DFT results

At the r²SCAN-D4//PBE0-D3(BJ) level, the gas-phase reaction TiEt4 + NH3 → TiEt3(NH2) + C2H6 (remark: not checked against measurements; the barrier from the reactants' complex may be much higher) shows a one-step enthalpic barrier at 298 K, measured from the isolated reactants of 34.4 kJ mol⁻¹.
At the HSE06+rVV10 on r²SCAN+rVV10 geometries level, one Pb atom on free-standing monolayer 1H-WS2 with a vacancy of one W and three of its S neighbours (cut from the upper face) (remark: not checked against measurements; leaving the opening costs more) shows a ΔE‡ for downward passage through the sheet, relative to the landing site on the upper face of 1.56 eV and a penetration barrier from below, relative to the landing site of 1.72 eV.
According to harmonic transition-state theory on optB88-vdW//rev-vdW-DF2, CH3NH2* → CH3NH* + H* on Rh(111) (remark: the same calculation in rev-vdW-DF2 missed its lab check on barriers) has a log10(kf/s⁻¹) at 200 °C of 1.3, a log10(kf/s⁻¹) at 300 °C of 3.4, a log10(kf/s⁻¹) at 400 °C of 4.9, a log10 of the site-normalized backward rate constant in s⁻¹ at unit coverages, 300 °C of 4.1 and a log10 of the reactive uptake coefficient per gas-surface collision at T = 300 °C of -1.9.
At the HSE06 level, Si on In's site in CuAu-I ordered InGaAs2 (P-4m2) (an ordered alloy, in its lowest form at each charge) (remark: not checked against measurements) shows a lowest principal value of the elastic dipole tensor for q = +1, EF = E_VBM (positive = expansive) of -8.2 eV, a middle eigenvalue of the elastic dipole tensor, charge state +1, EF at the valence band maximum (positive for lattice expansion) of -4.1 eV and a highest principal component of the elastic dipole tensor, P_max (charge state +1, Fermi level at the valence band maximum, positive for expansion of the host) of -4.1 eV.
According to r²SCAN on r²SCAN+rVV10 geometries, a free-standing (101) slab of tetragonal (P42/nmc) ZrO2 with 2 cation layers (orientation given for a 3.6 × 3.6 × 5.2 Å bulk cell, uncapped film at its equilibrium in-plane lattice constants, areas referred to the as-cut film) (remark: not checked against measurements) has a ΔE_bulk of the parent phase relative to the m-phase (P21/c) of 79.8 meV per cation.
At the r²SCAN+rVV10 level, a free-standing (111) film of 5 cation layers cut from monoclinic (P21/c) Hf0.5Zr0.5O2 (Hf and Zr in alternate planes, with 1 H2O taken up on each face per 49 Å² cell) (remark: not checked against measurements; sensitive to the arrangement of H; the k-mesh can miss a band edge) shows a depth of the bulk conduction band minimum below the higher of the two surface vacuum levels of 2.83 eV and a χ (bulk CBM, lower-E_vac side) of 2.81 eV.
According to PBEsol (partly with r²SCAN force constants) + T-matrix and Boltzmann transport, the point defect H_i in diamond cubic silicon (defect charge +1, carrier-phonon scattering not included) (remark: the same calculation in r2SCAN missed its lab check on dopants that give free carriers; rough, as an atom is too loosely held to be harmonic; rough, as it relaxed to another structure than r2SCAN's; that move may be an artifact of one k-point; rough, as its distortion may be an artifact of one k-point) has a lattice thermal conductivity at 300 K for a defect concentration of 1 × 10¹⁷ cm⁻³ of 131 W/mK, a lattice component of the thermal conductivity at 300 K with 1 × 10¹⁸ defects per cm³ of 130 W/mK, a lattice thermal conductivity at 300 K for a defect concentration of 1 × 10¹⁹ cm⁻³ of 122 W/mK, a kph (300 K, defect conc. 1e20 cm⁻³) of 92.3 W/mK and a lattice part of the thermal conductivity at 300 K with 1 × 10²¹ defects per cm³ of 49.0 W/mK.
At the HSE06 on r²SCAN geometries level, an O atom (bonded to 1 In and 3 Zn; 2.86 Å from the defect) at interstitial H (charge -1; as a hydroxyl; nearest metals Zn at 2.3 Å, Zn at 2.3 Å, Zn at 2.5 Å, In at 2.6 Å and Ga at 2.7 Å) in amorphous InGaZnO_x (In/Ga/Zn molar ratio 5/1/6) (remark: such values missed their lab check; a learned potential made the glass; it may ionize in a larger cell; metals trap two of the electrons, and in HSE06 such forms are almost never as stable as charge +1; includes a lasting rearrangement of the glass) shows an oxygen-17 quadrupolar coupling C_Q of -3.01 MHz.
According to ωB97M-V without VV10//ωB97X-D3(BJ), gaseous Co(acac)2 (name: bis(acetylacetonato)cobalt) (remark: not checked against measurements) has an α_iso (static, electronic) of 24.9 Å3.
At the r2SCAN level, an O atom (bonded to 1 Ga and 2 Zn; 3.88 Å from the defect) at an O vacancy holding one H (charge +1; as H on metal; the missing O was bonded to 1 Ga and 3 Zn; nearest metals Ga at 1.8 Å, Zn at 1.9 Å, Zn at 2.9 Å, Zn at 3.1 Å and Ga at 3.3 Å) in a-InGaZnO4 cooled at a rate of 3 × 10¹² K/s (remark: not checked against measurements; a learned potential made the glass; includes a lasting rearrangement of the glass; without the cell's charged background, about 0.2 eV higher per unit of positive charge; with the core hole its sign may differ) shows an initial-state O 1s binding energy relative to the average for oxygen in the defect-free film of -0.05 eV and an O 1s binding energy shift in the initial-state approximation, relative to the same atom without the defect of 0.01 eV.
According to r²SCAN on r²SCAN+rVV10 geometries, a surface In atom (bonded to 4 F and 2 O; 1.3 Å below the surface's top heavy atom) of F-terminated bixbyite In2O3(111) (10.1 F nm⁻²) (remark: one of several forms of this termination) has a net Bader charge of the indium atom in the ground state of 2.08 e and a Bader charge on In in the core-hole state, including the charge of the hole of 2.53 e.
At the PBE0-D3(BJ)//ωB97X-D3(BJ) level, dissociative ionization of gaseous IrCl(CO) into Ir(CO) + Cl⁺ + 2 e⁻ by electron impact (remark: not checked against measurements) shows a 0 K thermochemical limit for the reaction of 16.48 eV.